Calculated properties

According to DFT-r2SCAN, Ca2AgO2(AsO4) (Cmc21) has an average atomic basin volume of silver from Bader analysis of 16.5 Å³, an average atomic basin volume of calcium from Bader analysis of 12.2 Å³, an average atomic basin volume of arsenic from Bader analysis of 8.0 Å³ and an average atomic basin volume of oxygen from Bader analysis of 16.0 Å³.